Calculated properties

compound; space group; theory; enthalpy of formation [eV per atom]
Cu21OTe16; P1; DFT-r2SCAN; -0.09